Calculated properties

According to r2SCAN+D3(BJ)-ATM, the (100) facet of monoclinic strontium technetium oxide (SrTcO3) in C2/m (thickness t = 12.2 Å) has an electron affinity of 2.96 eV.
According to HSE, the (010) facet of monoclinic Co-Pd-Ni compound Co3PdNi6 in P21/m (thickness t = 3.5 Å) (remark: doubtful) has a workfunction of 4.45 eV.
According to HSE, the (100) facet of tetragonal rubidium nickel oxide (Rb3NiO2) in P42/mnm (thickness t = 6.2 Å) (remark: doubtful) has an electron affinity of 1.26 eV.
At the r²SCAN level, the (100) facet of monoclinic potassium gold bromide (KAuBr3) in C2/m (thickness t = 10.8 Å) shows an E_vac − E_VBM of 5.79 eV.